Simulation summary

clean α-Al2O3(0001) slab, Si atom (in C2H6ClSi; bonded to 2 C and Cl, and to O of the surface) of reacted SiMe2Cl2 (split into C2H6ClSi (on O) and Cl (on Al)), at a coverage of 0.73/nm² / r2SCAN ΔSCF on r2SCAN+rVV10 geometries (remark: not checked against measurements; other products may be lower) / core-level Si 2p3/2 binding-energy shift (relative to Si bonded to 2 C and 2 Cl in gaseous SiMe2Cl2): -1.21 eV / initial-state part of the Si 2p3/2 shift (relative to Si bonded to 2 C and 2 Cl in gaseous SiMe2Cl2): -0.35 eV / final-state (screening) part of the Si 2p3/2 shift (relative to Si bonded to 2 C and 2 Cl in gaseous SiMe2Cl2): -0.86 eV
OH-terminated amorphous SiO2 (4.1 OH nm⁻²), Si atom (in C2H8NSi; bonded to 2 H and N, and to O of the surface) of the adsorbed product of the step O-SiH2(NEt2)* → O-SiH2(NHEt)* + CH2=CH2 (earlier: SiH2(NEt2)2 binds at O-H and loses NEt2 as HNEt2), at a coverage of 0.69/nm² / PBEsol ΔSCF on r2SCAN+rVV10 geometries (remark: not checked against measurements; one small patch, and a learned potential made the glass; the surface is metastable, as it has a lower form; the product may have lower forms) / Si 2p3/2 chemical shift relative to Si bonded to 2 H and 2 N in gaseous bis(diethylamino)silane: 1.35 eV